{"compound": "RbAlHf₂O₆", "space_group": "P4/mmm, No. 123", "method": "MACE-MPA-0 (machine-learned potential)", "lowest optical phonon at the zone centre (negative if imaginary) [cm⁻¹]": 71.75}
{"compound": "C₁₆H₆N₄O₄", "space_group": "P2₁, No. 4", "method": "r2SCAN+rVV10", "theoretical band gap [eV]": 1.47}
{"compound": "CuAsN₂", "space_group": "I4̄2d, No. 122", "system": "in the CuPN₂ lattice", "method": "vdW-DF2", "shear modulus (Hill average) [GPa]": 43.70, "Young's modulus (Hill average) [GPa]": 124.4, "elastic constant C11 [GPa]": 311.2, "elastic constant C12 [GPa]": 262.9, "elastic constant C13 [GPa]": 249.4}
{"compound": "In2GaAlN4", "space_group": "Amm2", "method": "HSE06 hybrid DFT", "theoretical smallest direct gap [eV]": 1.880, "median energy of the optical transitions [eV]": 8.074}
{"compound": "BaTaO₃", "space_group": "Pm3̄m, No. 221", "system": "in the BaPuO₃ lattice", "method": "r2SCAN meta-GGA", "theoretical band gap [eV]": 0.00}
{"compound": "Ge3TeSSe4", "space_group": "P3m1", "method": "r2SCAN+D3(BJ)", "reflectance at 589 nm [%]": 30.51, "refractive index at 589 nm": 2.983, "extinction coefficient at 589 nm": 1.143, "refractive index at 193 nm": 1.679, "extinction coefficient at 193 nm": 2.848}
{"compound": "Mo3VS2Se6", "space_group": "Pm", "system": "-2.4% biaxial strain in the (001) plane", "method": "rev-vdW-DF2", "density of states within about 0.4 eV of the Fermi level [states/eV per atom]": 0.321, "energy relative to the unstrained cell [meV/atom]": 15.92, "mean in-plane stress, positive in tension [GPa]": -5.648}
{"compound": "HgIn₄P₄Se", "space_group": "R3m, No. 160", "method": "PET-OMat-S (machine-learned potential)", "lowest optical phonon at the zone centre (negative if imaginary) [cm⁻¹]": 22.02}
{"compound": "MnAl₁₂", "space_group": "Im3̄, No. 204", "system": "biaxially strained by -1.5% in the (001) plane", "method": "HSE06 hybrid DFT", "density of states within about 0.4 eV of the Fermi level [states/eV per atom]": 0.195}
{"compound": "Ta₂Co₂AlP", "space_group": "I4̄2d, No. 122", "method": "SevenNet-0 (machine-learned potential)", "elastic constant C44 [GPa]": 20.48, "Poisson's ratio (Hill average)": 0.417, "longitudinal speed of sound in a polycrystal [km/s]": 4.825, "transverse speed of sound in a polycrystal [km/s]": 1.824, "elastic Debye temperature [K]": 248.7}
{"compound": "Hf3Sn", "space_group": "Pm-3n", "method": "WC", "formation energy [eV/atom]": -0.27}
{"compound": "Ba₂SnTe₃", "space_group": "C2/c, No. 15", "system": "at p = 4.5 GPa", "method": "HSE06 hybrid DFT", "theoretical band gap [eV]": 1.81}